Task: estimate the r2SCAN meta-GGA result for tetragonal iron diboride (FeB₂) (space group I4₁/amd, tetragonal).
Answer: calculated density 5.42 g/cc, atomization energy per atom 5.66 eV atom⁻¹ and density of states at the Fermi energy 0.374 per eV per atom

Q: What does r2SCAN meta-GGA give for tetragonal SrScO₂ (space group P4/mmm, tetragonal)?
A: The calculated density is 4.00 g/cc, the signed distance to the hull of all other phases (positive above) is 143 meV atom⁻¹, the atomization energy per atom is 5.92 eV atom⁻¹ and the density of states at the Fermi energy is 0.04 per eV per atom.

Task: estimate the r2SCAN meta-GGA result for orthorhombic FeNi₂Ge₂As (space group Pnma, orthorhombic).
Answer: calculated density 8.02 g/cc, atomization energy per atom 4.27 eV atom⁻¹ and density of states at the Fermi energy 0.376 per eV per atom

Q: What does r²SCAN+rVV10 give for triclinic Cr₂SnSe₅ (space group P1̄, triclinic)?
A: The calculated density is 5.73 g/cc, the signed distance to the hull of all other phases (positive above) is 12 meV atom⁻¹ and the atomization energy per atom is 3.73 eV atom⁻¹.

Task: estimate the r2SCAN meta-GGA result for hexagonal BaBe₃O₄ (space group P6̄2c, hexagonal).
Answer: calculated density 4.39 g/cc, signed distance to the hull of all other phases (positive above) 9 meV atom⁻¹ and atomization energy per atom 6.04 eV atom⁻¹

Task: estimate the r2SCAN meta-GGA result for monoclinic Sr₄Sb₂O₉ (space group P2₁/c, monoclinic).
Answer: calculated density 5.69 g/cc, signed distance to the hull of all other phases (positive above) 11 meV atom⁻¹ and atomization energy per atom 5.05 eV atom⁻¹

Task: estimate the r²SCAN+U result for orthorhombic Fe₂Mo₂O₉ (space group Cmc2₁, orthorhombic).
Answer: calculated density 3.95 g/cc and signed distance to the hull of all other phases (positive above) 87 meV atom⁻¹

Task: estimate the r²SCAN+U result for monoclinic Ni₃TiO₅ (space group P2₁/m, monoclinic).
Answer: calculated density 5.45 g/cc

Q: What does r2SCAN meta-GGA give for trigonal In₂₁Ti₁₉N₄₀ (space group P3, trigonal) (spin-restricted)?
A: The calculated density is 6.20 g/cc, the atomization energy per atom is 5.02 eV atom⁻¹ and the density of states at the Fermi energy is 0.17 per eV per atom.

Task: estimate the r2SCAN meta-GGA result for monoclinic PdSnGe (space group C2/m, monoclinic).
Answer: calculated density 7.92 g/cc, signed distance to the hull of all other phases (positive above) 27 meV atom⁻¹, atomization energy per atom 4.06 eV atom⁻¹ and density of states at the Fermi energy 0.23 per eV per atom

Task: estimate the r²SCAN+rVV10 result for tetragonal LaBi₃O₆ (space group I4̄2m, tetragonal).
Answer: calculated density 8.07 g/cc, signed distance to the hull of all other phases (positive above) 15 meV atom⁻¹ and atomization energy per atom 4.86 eV atom⁻¹

Task: estimate the r2SCAN meta-GGA result for orthorhombic TlBiO₄ (space group Pmc2₁, orthorhombic).
Answer: calculated density 9.02 g/cc, signed distance to the hull of all other phases (positive above) 117 meV atom⁻¹ and atomization energy per atom 3.38 eV atom⁻¹